DFT results

Compound	Space group	System	Method	Result
AgBiO2	P4mm	-	DFT-PBEsol	lowest optical phonon at the zone centre (negative if imaginary) 93.70 cm⁻¹
CuLiIBr	P3m1, no. 156	-	DFT-r2SCAN	lowest optical phonon at the zone centre (negative if imaginary) 39.92 cm⁻¹; mean electronic relative permittivity 3.954
Ag$_{2}$LiSb	Fm$\bar{3}$m, no. 225	-	PET-MAD-S 1.6 (machine-learned potential)	lowest optical phonon at the zone centre (negative if imaginary) 74.23 cm⁻¹
PtTiSi	F$\bar{4}$3m, no. 216	uniaxial [001] strain of +0.5%	DFT-PBE	lowest optical phonon at the zone centre (negative if imaginary) 246.8 cm⁻¹; mean electronic relative permittivity 18.29; long-wavelength refractive index (mean over directions) 4.276